Computed values

Compound & Symmetry & Method & Remark & Result \\
\hline
La6PdSb2 & P-62m & r²SCAN+rVV10 & - & average Bader volume of La 28.5 Å³; average Bader volume of Pd 31.7 Å³; average Bader volume of Sb 39.9 Å³ \\
ordered GeSe0.8S0.2 & C2/m & r²SCAN & - & bulk modulus 63 GPa \\
potassium copper phosphate & Pbca & r²SCAN+U & - & K-site Vzz -1.82 ×10²¹ V/m²; EFG asymmetry parameter η at the K site 0.87; magnitude of the K quadrupole coupling constant 2.66 MHz; highest K NQR frequency 1.49 MHz; Cu-site Vzz -10.8 ×10²¹ V/m²; EFG asymmetry parameter η at the Cu site 0.34 \\
ordered Ta0.5Nb0.5IrGe & Pm & r²SCAN + spin-orbit coupling & - & spin splitting of the valence band 14 meV; valence-band linear Rashba/Dresselhaus spin-splitting coefficient 0.23 eV Å; conduction-band spin splitting 0.00 meV \\
Mg5ZnN4 & Pmmn & r²SCAN & - & electron density-of-states effective mass 0.19 m0; NC (300 K) 2.1e+18 cm⁻³; CB1–CB2 separation 1.25 eV; mh* 1.2 m0; density of states effective mass of holes 3.1 m0; NV (300 K) 1.4e+20 cm⁻³ \\
Ba6BiSb2P & P21/c & r²SCAN+rVV10 & - & electron density-of-states effective mass 0.27 m0; NC (300 K) 3.5e+18 cm⁻³; CB1–CB2 separation 0.48 eV; mh* 3.1 m0; density of states effective mass of holes 6.1 m0; NV (300 K) 3.7e+20 cm⁻³ \\
LaRhAu2 & C2/c & r²SCAN & - & DOS at the Fermi level (SOC included) 0.35 per eV per atom \\
SrBi2HfO6 & R3 & r²SCAN & elastically unstable & elastic modulus c15 -21.7 GPa \\